crystal & symmetry & system & expt. & theory & computed electronic band gap [eV] \\
\hline
Pb$_2$ZrGeO$_6$ & Pmm2 & - & - & HSEsol & 3.33 \\
LaYO$_3$ & P3m1 & - & - & LDA (VWN) & 3.96 \\
In$_2$NP & P3m1 & [1$\bar{1}$00] axis strained uniaxially by -0.8% & - & PBE+D3 & 0.00 \\
Na$_2$CO$_3$ & P6$_3$/mmc & (0001) in-plane biaxial strain of +3% & - & HSE06@PBE & 4.94 \\
Ga6NP3Sb2 & P3m1 & on the lattice of In6NP3Sb2 & - & PBE & 0.00 \\
ZrOS & P2$_1$3 & - & - & PBEsol & 2.36 \\
Fe$_5$ZnO$_8$ & F$\bar{4}$3m & [110] axis strained uniaxially by -2.4% & - & PBE & 0.00 \\
stannite Cu$_2$MnSnS$_4$ & I$\bar{4}$2m & - & band gap = 1.59 eV (stannite, direct) & PBE+U & 0.19 \\
ordered Ba$_{0.5}$Sr$_{0.5}$Sn$_3$ & Fm$\bar{3}$m & - & - & r2SCAN & 0.00 \\
ScGe$_2$SbTe$_5$ & P3m1 & +1.5% biaxial strain in (0001), no Poisson relaxation & - & HSE03 & 0.59 \\
LiAuClI & Pmm2 & - & - & HSE06@PBE & 2.21 \\
SrS & Fm$\bar{3}$m & in the SrSe lattice & unstrained SrS (face-centred cubic, Fm-3m): band gap = 4.3 eV & PBE0@PBE & 4.43 \\